First-principles data

| Formula | Symmetry | Case | Theory | Remark | Result |
|---|---|---|---|---|---|
| H-loss step CHCCHCC* → CCCHCC* + H* on the ScSi(010) slab (Sc/Si-terminated, bulk cell edges c < a < b) | - | - | optB88-vdW//rev-vdW-DF2 | not checked against measurements | ΔE_rxn (species adsorbed separately) 0.01 eV |
| layered hexagonal (held flat) GaN with Ca on 12.5% of the cation sites and Si on 12.5% of the cation sites | - | stress-free, one quasi-random Ga36Ca6Si6N48 cell | r²SCAN+rVV10 | - | mean Bader net atomic charge on gallium 1.68 e; mean Bader net atomic charge on silicon 3.10 e; mean Bader net atomic charge on calcium 1.43 e; mean Bader net atomic charge on nitrogen -1.82 e |
| indium zinc oxide (amorphous, 1 In per 1 Zn) | - | O atom (bonded to 2 In and 1 Zn; 3.60 Å from the defect) at an O vacancy (charge 0; the missing O was bonded to 3 In; nearest metals In at 1.8 Å, In at 1.9 Å, In at 2.7 Å, Zn at 3.0 Å and Zn at 3.3 Å) | LAK on r²SCAN geometries | such values missed their lab check; a learned potential made the glass | ¹⁷O quadrupolar coupling constant C_Q 4.08 MHz |
| nickel disilicide | #225 | free-standing (110) nanofilm (thickness 0.76 nm), 4 atomic layers | DFT-r2SCAN | - | Fermi-level DOS per atom 0.238 states/(eV atom) |
| gas-phase reaction WCl5 + cyclo[OSiH2OSiH2OSiH2] → W(OSiH2OSiH2OSiH2Cl)Cl4 | - | second reactant: a molecular model of a siloxane ring of three Si; surface modeled: silica | ωB97X-D3(BJ) | the new group bends back onto the metal, which a surface may not allow; the bond is only partly broken in the product | net atomic charge of W in the product from Hirshfeld population analysis 0.53 e; Si Hirshfeld charge (reaction site, product) 0.44 e |
| Σ17 (410)[001] symmetric tilt grain boundary in CsCl-type NiAl | - | - | RPBE | not checked against measurements | ideal work of separation 2.94 J m⁻² |
| Al(C2H5)F2* decomposition to AlF2* + C2H5* on an Al-terminated γ-TiAl(110) slab | - | - | r²SCAN+rVV10//rev-vdW-DF2 | the same calculation in rev-vdW-DF2 missed its lab check; no saddle was found on the path; the slab's lower magnetic state isn't used; the top lies below the separated reactants or products | energy barrier of the proposed pathway from the adsorbed reactant 0.61 eV; top of the proposed energy profile, with the gas-phase reactant as the zero of energy -1.65 eV |
| adsorbate-free Al(111) | - | Mo atom (in Cl2MoO; bonded to O and 2 Cl, and to 3 Al of the surface) of the adsorbed product of the step MoO2Cl2 → MoOCl2* + O*, coverage 0.91 per nm² | r²SCAN ΔSCF on r²SCAN+rVV10 geometries | its lab check passed, but had no case like this; its calibration, in a metal, may not carry over; the product may have lower forms; about the mean of a spin-split line; less sure for a transition metal in a compound | Mo 3d5/2 binding energy (referenced to the Fermi level, calibrated to one measured line) 228.37 eV |
| the gas-phase ion-pair formation e⁻ + CoF2(NH2) → CoF(NH2)⁺ + F⁻ + e⁻ | - | - | CCSD(T)//ωB97X-D3(BJ) | not checked against measurements; a ground state's spin is unsure | thermodynamic threshold (T = 0 K) 9.52 eV |
| gas-phase reaction Ti(NEt2)(OMe)3 → Ti(NEt2)(OMe)2 + OMe | - | - | PBE0-D3(BJ) | not checked against measurements | bond strength as the dissociation enthalpy at T = 298 K 380.7 kJ/mol; ΔS_rxn at 298 K and 1 bar 171 J/(mol K) |
| Y-doped wurtzite GaN with Y on 16.7% of cation sites | - | (0001) film at -1% biaxial strain, one quasi-random Ga40Y8N48 cell | DFT-r2SCAN | the same calculation in r2SCAN+rVV10 missed its lab check | ordinary component of the high-frequency dielectric tensor, E ⊥ c 5.69; electronic dielectric constant along [0001] 5.84 |
| amorphous Al2O3 with 7.2 OH per nm² | - | MoO2Cl2 adsorbed on a full inhibitor layer of dichlorodimethylsilane (bound by SiMe2Cl2 + H* → SiC2H6Cl* + HCl; 3.6 per nm²), less one molecule per cell,, 1.11 nm² cell | ωB97M-V//r²SCAN+rVV10 | not checked against measurements; one patch of a glass that a learned potential made; the slab has a lower form | adsorption energy of the intact molecule, negative when bound -0.69 eV |
| Be-alloyed rock-salt MgO containing 4 Be in place of Mg per 16 formula units | - | one quasi-random cell, stress-free | r²SCAN+rVV10 | not checked against measurements | E − [0.75 E(rs-MgO) + 0.25 E(wz-BeO)] 294.7 meV per formula unit |
| aqueous-phase ligand exchange [Cu(C2H3O2)(H2O)] + C2H3O2⁻ ⇌ [Cu(C2H3O2)2]⁻ + H2O | - | ligand, in any protonation state: acetate | PBE0-D3(BJ)/SMD//B3LYP-D4 with no outer waters | the same calculation in ωB97M-V/SMD missed its lab check; the method's mean absolute error on like measurements is 8.8 log units | base-10 logarithm of the binding constant K at 25 °C 5.4 |
| dehydrated amorphous SiO2 with strained, exposed Si sites and 1.4 free OH/nm² | - | C atom (bonded to 2 H, C and Ru, and to Si of the surface) of intact adsorbed (2,4-dimethylpentadienyl)(ethylcyclopentadienyl)ruthenium, coverage 0.69 per nm² | PBEsol ΔSCF on r²SCAN+rVV10 geometries | its lab check passed, but had no case like this; one small patch, and a learned potential made the glass; the surface is metastable, as it has a lower form | C 1s XPS peak position on a binding-energy scale zeroed at the adsorbate-free surface's vacuum level and calibrated with one measured line 290.96 eV |
| Ge on Ga's site with added H near the interface of amorphous SiO2 on amorphous InGaZnO4 | - | 2.5 Å into the amorphous InGaZnO4 from interface 1 | DFT-r2SCAN | one site in one model; not checked against measurements | binding energy with respect to atomic H (positive = exothermic binding) at EF = EV of amorphous InGaZnO4 4.32 eV; binding energy with respect to atomic H (positive = exothermic binding) at EF = EV + Eg/2 of amorphous InGaZnO4 3.56 eV; binding energy Eb referenced to an isolated H atom, positive for a bound state, for the Fermi level at the conduction band minimum of amorphous InGaZnO4 2.81 eV |
| Si dangling bond (backed by two Ge and one O) with added NH2 near the interface of HfO2/SiO2 on Si0.75Ge0.25(001) strained to Si | - | 0.4 Å into the Si0.75Ge0.25 from interface 4, the lower (001) face of Si0.75Ge0.25 against SiO2 | DFT-HSE06 | one site in one model; the site was built around H, so may be tight; a lower structure may be missing; not checked against measurements | binding energy of NH2 at the defect relative to a free NH2 radical (positive if bound), same charge 0 before and after 4.28 eV; binding energy (positive if bound) relative to a free NH2 radical (Fermi level at the VBM of Si0.75Ge0.25) 4.28 eV; binding energy (positive if bound) relative to a free NH2 radical (Fermi level at mid-gap of Si0.75Ge0.25) 4.28 eV; binding energy (positive if bound) relative to a free NH2 radical (Fermi level at the CBM of Si0.75Ge0.25) 4.06 eV |
| gas-phase dissociative ionization e⁻ + PH2(NHtBu) → PH(NHtBu) + H⁺ + 2 e⁻ | - | - | r²SCAN-D4//ωB97X-D3(BJ) | not checked against measurements | thermodynamic threshold (T = 0 K) 16.63 eV |
| indium gallium oxide (amorphous, 1 In per 1 Ga) | - | Ga atom (bonded to 5 O at 1.92 to 2.01 Å), defect-free, quenched sample 1 | DFT-r2SCAN | such values missed their lab check; a learned potential made the glass | ⁷¹Ga QCC (C_Q) 11.4 MHz; quadrupolar asymmetry 0.61 |
| gas-phase DEA pathway from SnF(NH2)3 to the fragment anion NH2⁻ and its neutral counterpart SnF(NH2)2 | - | - | ωB97M-V//ωB97X-D3(BJ) | not checked against measurements | thermodynamic threshold (T = 0 K) 2.45 eV |
| Rh | Fm-3m | Cl trapped at a vacancy, Cl next to 12 Rh, including the vacancy's formation, Cl taken from Cl2 gas | r²SCAN+rVV10 on rescaled r²SCAN geometries | not checked against measurements | heat of solution without zero-point correction 2.64 eV; impurity solution energy after r2SCAN zero-point correction 2.64 eV |
| indium gallium oxide (amorphous, 1 In per 2 Ga) | - | O atom (bonded to 3 Ga at 1.83 to 1.95 Å), defect-free, quenched sample 1 | HSE06 on r²SCAN geometries | such values missed their lab check; a learned potential made the glass | ¹⁷O quadrupolar coupling constant C_Q 4.50 MHz |
| a-InGaZnO4 at a low density of 4.75 g/cm³ | - | H atom (neighbours Ga at 1.55 Å (which has 3 O); nearest O at 2.73 and 2.80 Å) at interstitial H (charge -1; as H on metal; nearest metals Ga at 1.6 Å, In at 2.9 Å, Zn at 2.9 Å, In at 3.1 Å and Zn at 3.1 Å) | HSE06 on r²SCAN geometries | such values missed their lab check, which had only other elements; a learned potential made the glass; the structure isn't a minimum in HSE06; usually not the lowest form at this charge; includes a lasting rearrangement of the glass | C_Q (e²qQ/h) of ²H 0.080 MHz; quadrupolar asymmetry 0.01 |
| amorphous In-Ga-Zn oxide (In:Ga:Zn = 3:1:2) | - | Zn atom (neighbours O at 1.95, 1.96 and 1.96 Å; nearest metal Ga at 2.89 Å; 1.72 Å from the defect) at an O vacancy holding one H (charge 0; as H on metal; the missing O was bonded to 3 In and 1 Ga; nearest metals Zn at 1.7 Å, Ga at 1.8 Å, In at 2.5 Å, Zn at 2.9 Å and Zn at 3.5 Å) | HSE06 on r²SCAN geometries | a learned potential made the glass; this form is never the stable one in HSE06 | s-projected atomic spin population (PAW sphere) 0.038 electrons; atomic p spin population (PAW sphere) 0.043 electrons; l = 2 spin population in the atom's PAW augmentation sphere 0.008 electrons |
| the aqueous cleavage of the Ga-Sb bond of GaCl2(H2O)-SbH2 (a cluster model of GaSb) by H3PO4 | - | 3 further explicit waters, etchant at 1 mol/L, direct path with no adduct | r²SCAN-D4/SMD//B3LYP-D4 | this method missed its lab check; includes the metal's uptake of water; the metal may hold too few waters | Gibbs free energy of association of the separated reactants into the reactant complex at 25 °C 1.8 kJ/mol; free energy of activation for Ga–O bond formation with Ga–Sb bond cleavage and 2 hydrogen transfers at 25 °C, measured from the isolated reactants 92.6 kJ/mol; Gibbs free energy of the product complex relative to the separated reactants at 25 °C -0.6 kJ/mol |
| ZrO2:Ge (6.25 cat%) in the monoclinic P21/c phase | - | stress-free, one quasi-random Zr30Ge2O64 cell | r²SCAN+rVV10 | not checked against measurements | orientationally averaged ε∞ 4.83 |
| RuGa | #221 | anti-phase boundary on the (110) plane, with a shift of 1/2[1-11], after sliding sideways from the ideal structure | PBEsol on r²SCAN geometries | the same calculation in r2SCAN missed its lab check | fault energy per unit area 329 mJ/m² |
| reaction Pt(MeCp)* → Pt* + (MeCp)* on Si-terminated PtSi(011) (axes b < a < c) | - | - | harmonic transition-state theory on RPBE//rev-vdW-DF2 | the saddle is mainly another motion than the bond's breaking | log10 of the forward rate coefficient in s⁻¹ at 200 °C 5.2; log10 of the forward rate coefficient in s⁻¹ at 300 °C 6.5; log10 of the forward rate coefficient in s⁻¹ at 400 °C 7.5; 300 °C reverse rate constant per site at unit coverages, log10(k/s⁻¹) 9.9 |
| the reaction CH3CH2OH* + I* → CH3CH2O* + HI* on Cu(111) | - | - | harmonic transition-state theory on optB88-vdW//rev-vdW-DF2 | the same calculation in rev-vdW-DF2 missed its lab check on barriers; only an estimate, as no saddle converged | log10(kf/s⁻¹) at 200 °C, per site at unit coverages -2.5; log10(kf/s⁻¹) at 300 °C, per site at unit coverages 0.1; log10(kf/s⁻¹) at 400 °C, per site at unit coverages 2.0; 300 °C reverse rate constant per site at unit coverages, log10(k/s⁻¹) 11.6 |
| gas-phase reaction TiH(OMe)3 → TiH(OMe)2 + OMe | - | - | CCSD(T)//PBE0-D3(BJ) | not checked against measurements | bond strength as the dissociation enthalpy at T = 298 K 434.3 kJ/mol |
| gaseous AlCl(NEtMe) | - | name: chloro(ethylmethylamido)aluminium | binary-encounter-Bethe (BEB) theory on Hartree-Fock orbitals with an ωB97M-V threshold | not checked against measurements | ionization rate constant Kiz for Maxwellian electrons at Te = 2 eV 6.4e-16 m³/s; ionization rate constant Kiz for Maxwellian electrons at Te = 3 eV 4.2e-15 m³/s; ionization rate constant Kiz for Maxwellian electrons at Te = 5 eV 2.4e-14 m³/s; ionization rate constant Kiz for Maxwellian electrons at Te = 10 eV 1.2e-13 m³/s |
| W/o-Hf0.5Zr0.5O2/W stack in short circuit ((001)-oriented Pca2_1 film, (110)-oriented metal) | - | 8 cation planes thick, ordered alloy, bcc W strained to fit the film, abrupt single-domain model, polarization counted from cubic fluorite, with Ta in place of all the outermost cations and 1/2 O added for each outermost cation at its top interface | LDA on r²SCAN+rVV10 geometries | not checked against measurements | difference in average electron barrier height of the two interfaces (polarization up minus down) -0.53 eV; Eup − E_down per unit area -0.42 J m⁻² |